DFT results

Compound & Symmetry & System & Functional & Remark & Result \\
\hline
SrNiO3 & Pm-3m & - & r2SCAN, for the best-conducting or the mean polarisation & above a zero of ε1 at 2.94 eV that is too damped to count & energy of the lowest-lying plasmon mode for the most conducting or the mean polarization 5.30 eV \\
(10$\bar{1}$1)-oriented Ga$_2$InNi$_3$ surface & P6/mmm & spin polarization neglected & GGA-PBEsol & - & γ$_{surf}$ 1.70 J/m^2 \\